Calculated properties

PBE gives the CuGaPCl(11-20) surface (R3m, no. 160) (3.9 Å thick film) a surface energy of 0.31 J/m2.
PBEsol predicts that the CoNiSi2(001) surface (P21, no. 4) (8.9 Å thick film) has a surface energy of 1.55 J/m2.
LDA predicts that the boron thiophosphate(100) surface (I-4, no. 82) (5.3 Å thick film) (remark: doubtful: it includes the strain energy of another functional's geometry) has a surface energy of 0.59 J/m2.
PET-OMat-S (machine-learned potential) predicts that the LN-type zinc metatitanate(11-20) surface (10.3 Å thick film) has a surface energy of 1.00 J/m2.
PBEsol gives the ordered CuIn0.5Al0.5O2(010) surface (C2/m, no. 12) (7.6 Å thick film) a surface energy of 0.96 J/m2.
r2SCAN predicts that the Al2CS(11-20) surface (R3m, no. 160) (8.5 Å thick film) (remark: doubtful: it includes the strain energy of another functional's geometry) has a surface energy of 1.19 J/m2.
PET-OMat-S (machine-learned potential) predicts that the Ta3CN2(010) surface (Amm2, no. 38) (13.7 Å thick film) has a surface energy of 2.75 J/m2.
PET-MAD-S 1.6+D3(BJ) (machine-learned potential) predicts that the CaCd2As2(11-20) surface (P-3m1, no. 164) (8.7 Å thick film) has a surface energy of 0.93 J/m2.
PET-OMat-S (machine-learned potential) predicts that the orthorhombic zinc monoantimonide(001) surface (Pbca, no. 61) (8.1 Å thick film) has a surface energy of 0.24 J/m2.
EAM (force field) gives the Co2NiCu2(001) surface (Immm, no. 71) (12.4 Å thick film) a surface energy of 2.28 J/m2.
PET-OMat-S (machine-learned potential) predicts that the (100) surface of NbTi (Cmmm) (8.1 Å film) has a surface energy of 1.74 J/m2.
AM05 predicts that the AgInGe2O6(11-20) surface (R-3, no. 148) (7.8 Å thick film) (remark: doubtful: it includes the strain energy of another functional's geometry) has a surface energy of 0.61 J/m2.